Simulation summary

Within r2SCAN+D3(BJ), SnWO4 [I41md] (remark: doubtful: it includes the strain energy of another functional's geometry) is found to have a formation energy of -1.83 eV per atom. Experiment gives SnWO4 (phase not stated) a formation enthalpy of -1163 kJ/mol (298 K).
A 2D sheet of CdSiS3 [No. 156] (1 monolayer) was studied in PBE+D3(BJ), where its formation energy equals -0.32 eV per atom.
HfZrSn2S8 [No. 6] was studied in optB88-vdW (remark: doubtful: it includes the strain energy of another functional's geometry), where its formation energy equals -1.14 eV per atom.
Within PBEsol, La3Y3Ta2O14 [No. 6] is found to have a formation energy of -3.51 eV per atom.
ZrAlN2 [No. 164] was studied in PBE, where its formation energy equals -1.13 eV per atom.
Within LDA, Ti3SiO8 [No. 71] (remark: doubtful: it includes the strain energy of another functional's geometry) is found to have a formation energy of -3.26 eV per atom.
A 2D sheet of BiSb3Se4Te2 [No. 6] (1 monolayer) was studied in r2SCAN (remark: doubtful: it includes the strain energy of another functional's geometry), where its formation energy equals -0.21 eV per atom.
Within MACE-MPA-0 (machine-learned potential), Al8N2As4SbP [No. 42] is found to have a formation energy of -0.46 eV per atom.
LaSiGeTaO8 [No. 119] was studied in PBEsol, where its formation energy equals -2.59 eV per atom.
Within rSCAN, In4Ga2P3Sb3 [No. 5] (remark: doubtful: it includes the strain energy of another functional's geometry) is found to have a formation energy of -0.28 eV per atom.
Mg2SiGeO6 [No. 8] was studied in PBEsol, where its formation energy equals -2.43 eV per atom.
Within r2SCAN, TiInO3 [No. 161] (remark: doubtful: it includes the strain energy of another functional's geometry) is found to have a formation energy of -2.37 eV per atom.
Within rVV10, a 2D sheet of MoPtS3Se [No. 6] (1 monolayer) is found to have a formation energy of -0.35 eV per atom.
Within r2SCAN, ordered Ge0.5Si0.5O2 [No. 5] (remark: doubtful: it includes the strain energy of another functional's geometry) is found to have a formation energy of -2.36 eV per atom.
LaYH6O6 [P-6] was studied in LDA, where its formation energy equals -2.26 eV per atom.
Within PET-MAD-S 1.6 (machine-learned potential), ordered In0.5Al0.5N [No. 160] is found to have a formation energy of -0.76 eV per atom.
Bi2Sb2SeTe5 [No. 10] was studied in PET-OMAD-S+D3(BJ) (machine-learned potential), where its formation energy equals -0.20 eV per atom.
A 2D sheet of In3Ga3S2Se4 [No. 8] (1 monolayer) was studied in PET-OMat-S (machine-learned potential) (remark: doubtful: it includes the strain energy of another functional's geometry), where its formation energy equals -0.54 eV per atom.
Within r2SCAN, Cu3AlIn2O6 [No. 12] is found to have a formation energy of -1.62 eV per atom.
Nb3CN2 [No. 38] was studied in PET-OMAD-S (machine-learned potential), where its formation energy equals -0.94 eV per atom.
Within r2SCAN, AlInGa6P2As6 [No. 8] (remark: doubtful: it includes the strain energy of another functional's geometry) is found to have a formation energy of -0.46 eV per atom.
Within PBEsol, Co2MnWP2 [Pmn21] (remark: doubtful: it includes the strain energy of another functional's geometry) is found to have a formation energy of -0.58 eV per atom.
InGaSSe [R3m] was studied in PBE+D4 (remark: doubtful: it includes the strain energy of another functional's geometry), where its formation energy equals -0.56 eV per atom.
A 2D sheet of Ga4Te2SeS [No. 8] (1 monolayer) was studied in PBE+D3(BJ), where its formation energy equals -0.40 eV per atom.